Computed values

We ran r²SCAN on Be$_3$VN$_3$ [P$\bar{6}$m2] and found that its density ρ is 3.94 g cm⁻³, its decomposition energy (negative if stable) is 38 meV/atom and its cohesive energy is 5.55 eV/atom. When LiHg2GaS4 [Pmn21] is calculated with r²SCAN, the mean atomic volume is 22.9 Å³/atom. We ran HSE on Y3InO5S [R3m] and found that its calculated bandgap energy is 2.63 eV. We ran r²SCAN on BaTi$_{12}$Tc$_{10}$Bi$_2$ [P4/mmm] and found that its shear modulus of elasticity is 54 GPa and its tensile modulus is 141 GPa.